Simulation summary

| formula | system | functional | displacement of C along the outward surface normal after 3.64 fs [angstrom] | displacement of C along the outward surface normal after 7.17 fs [angstrom] | displacement of C along the outward surface normal after 10.47 fs [angstrom] | displacement of C along the outward surface normal after 14.91 fs [angstrom] | displacement of C along the outward surface normal after 20.56 fs [angstrom] | displacement of C along the outward surface normal after 26.66 fs [angstrom] |
|---|---|---|---|---|---|---|---|---|
| 4H-SiC(0001), with one H on each top Si atom | recoil ejection of C from the surface, kick 25° from the outward normal at a random open azimuth to the C atom, which has 4 C-Si bonds to the surface and lies 2.10 Å below the highest atom, 0.98 nm² cell at 0 K, one trajectory after a recoil of 19.69 eV | r²SCAN molecular dynamics | 0.57 | 1.07 | 1.50 | 2.01 | 2.55 | 3.01 |